DFT results

| compound | symmetry | system | functional | remark | result |
|---|---|---|---|---|---|
| Cl-for-O substitution in amorphous In-Zn oxide with 5 In to every 1 Zn | - | O site, d(In–O) = 2.04, 2.07, 2.11 Å in the defect-free cell | DD-PBE0 | a learned potential made the glass; not checked against measurements; one site in one model | transition level below conduction band (+1/-1) -1.48 eV |
| adsorbate-free InP(001) in the 2×4 mixed-dimer structure | - | reaction CBr4(g) → CBr3* + Br* (dissociative adsorption; CBr3 goes to the In atom and Br to the P atom) at the two atoms of one dimer (bare In and bare P), 2.77 nm² supercell | r2SCAN+rVV10 | - | length of the new C-In bond in the product 2.23 Å; length of the new Br-P bond in the product 2.30 Å |
| Mn substituting for Ir at the Σ3 (111)[1-10] symmetric tilt grain boundary in IrAl with the CsCl structure | - | on the Ir site under the strongest compression, 1 solute/0.62 nm² | DFT (r2SCAN) | not checked against measurements | segregation energy from a substitutional site in bulk IrAl (negative if bound) 0.05 eV |
| gaseous SnMe3(vinyl) | - | name: trimethyl(vinyl)tin | r2SCAN-D4//ωB97X-D3(BJ) | not checked against measurements | vertical ionization energy 8.85 eV; adiabatic ionization energy 8.29 eV |
| cobalt aluminide (CoAl) | Pm-3m | freestanding 1.2 nm (110) film, 6-atomic-layer slab, ordered Cl adsorption on the top side at a coverage of 8.9 × 10¹⁴ atoms/cm², conduction along [001] at 300 K | RPBE on rescaled PBEsol geometries | not checked against measurements; the adsorbed atoms are so close that they probably repel and overlap | ballistic conductance per width (Fermi level shifted by -0.2 eV) 12.5 G₀/nm; ballistic conductance per width (Fermi level shifted by -0.1 eV) 10.8 G₀/nm; ballistic conductance per width (Fermi level shifted by +0.1 eV) 7.93 G₀/nm; ballistic conductance per width (Fermi level shifted by +0.2 eV) 7.64 G₀/nm |
| beta-silicon nitride | P6_3/m | nitrogen-site arsenic (As_N), charge -1, spin 1/2, on the N site with 3 Si at a mean 1.74 Å, about C1 symmetry, nucleus: N with 3 Si at 1.70 to 1.77 Å, 1.77 Å from the atom with the most spin | hybrid DFT (HSE06) | this charge is never the stable one | principal ¹⁴N hyperfine value (smallest in size) 47.3 MHz; principal ¹⁴N hyperfine value (middle in size) 47.6 MHz; principal ¹⁴N hyperfine value (largest in size) 52.7 MHz; core-polarization part of the isotropic ¹⁴N hyperfine coupling -0.53 MHz |
| polar o-HfO2 with 6.25% of the cations replaced by Al and 1.56% of the O sites left vacant as compensation | - | (001) film, ε_xx = ε_yy = 0%, single SQS cell (Hf30Al2O63) | r2SCAN+rVV10 | - | effective coordination number of Al 5.0; mean bond length of Al 1.904 Å; effective coordination number of Hf 6.6; mean bond length of Hf 2.123 Å; effective coordination number of O 3.3; mean bond length of O 2.107 Å |
| clean (111) surface of copper | - | reaction AlH3(NMe3) → AlH3* + NMe3* (AlH3(NMe3) = trihydrido(trimethylamine)aluminium), surface cell area 0.88 nm² | r2SCAN+rVV10 | this method missed its lab check on barriers; the saddle may be that of another motion | activation barrier (from the adsorbed state) 0.76 eV; transition-state energy (relative to the separated reactants) -1.17 eV |
| dissociation of [Ga(OH)2(H2O)4]⁺ into [Ga(OH)3(H2O)2], H2O and H⁺ in water | - | - | r2SCAN-D4/SMD//B3LYP-D4 with no outer waters and a literature proton hydration energy | the same calculation in ωB97M-V/SMD missed its lab check; the method's mean absolute error on like measurements is 4.0 log units | pKa at 25 °C 1.6 |
| amorphous In-Ga oxide (In:Ga = 1:2) | - | O atom (bonded to 3 Ga at 1.83 to 1.99 Å), defect-free, quenched sample 2 | LAK on r2SCAN geometries | such values missed their lab check; a learned potential made the glass | quadrupole coupling C_Q of ¹⁷O 5.03 MHz |
| hydroxylated m-ZrO2(-111), bridging OH coverage 4.5 nm⁻² | - | reaction O-H* + Ru(EtCp)2 → O-Ru(EtCp)* + EtCpH (Ru(EtCp)2 = bis(ethylcyclopentadienyl)ruthenium) at a full inhibitor layer of acetic acid (bound by AcOH + OH* → C2H3O2* + H2O; 4.5 per nm²), less one molecule per cell,, 10 Pa gas pressure, 1.33 nm² cell | transition-state theory on optB88-vdW//r2SCAN+rVV10 | not checked against measurements; with estimated vibrations | Arrhenius activation energy of the reaction from the adsorbed state (250 °C) 2.81 eV; log10 of the rate constant of the reaction from the adsorbed state in s⁻¹ (250 °C) -14.6; log10 of the reverse rate constant in s⁻¹ (250 °C) 5.8; log10 of the reaction probability per collision (250 °C) -21.4 |
| reaction cymene* → cyclo[C(C(CH3)2)CHCHC(CH3)CHCH]* + H* on Ru(0001) | - | cymene: p-cymene | RPBE//rev-vdW-DF2 | - | activation barrier from the adsorbed reactant 0.24 eV; energy of the transition state relative to the gas-phase reactant 0.12 eV |